DFT results

Crystal & Case & Method & Distance from the S solute to the nearest Ti atom [Å] & Distance from the S solute to the nearest Si atom [Å] & Bader charge on the S solute atom [e] & Voronoi cell volume of the S solute [Å^3] \\
\hline
S substituting for Si at the (113) twin boundary in C54 TiSi2 & most stable site, one solute atom per 0.72 nm², with a the shortest axis and c the longest & DFT (r2SCAN) & 2.33 & 2.54 & -1.36 & 13.7 \\